At the r²SCAN level, MgGa6 (space group No. 125) shows an interband ε2 (0.5 eV) of 108, an interband ε2 (0.75 eV) of 90, an interband ε2 (1 eV) of 71, an interband ε2 (1.25 eV) of 62, an interband ε2 (1.5 eV) of 60 and an interband ε2 (2 eV) of 45.